compound, symmetry, method, calculated energy band gap [eV]
ZrSn2Se6, P-3m1, SG4, 0.35